{"formula": "AlIn2N3", "sg": "Cmc21", "xc": "DFT (PBE)", "remark": "doubtful: it includes the strain energy of another functional's geometry", "AlN–InN mixing energy (P63mc endmembers as reference) [meV atom⁻¹]": 15.46}
{"formula": "LaTeF(100) slab", "sg": "#129", "case": "10.6 Å thick", "xc": "hybrid DFT (HSE06)", "valence band maximum below the vacuum level [eV]": 4.6}